First-principles data

formula  symmetry  theory  remark  enthalpy of mixing ΔH_mix from the I4/mmm end members Ba4BiTe2Br and Ca4BiTe2Br [meV/atom]
Ba2BiBrCa2Te2  I4/mmm, No. 139  r²SCAN+D4+SOC  doubtful: the cell and its end members may not have kept one structure  67.77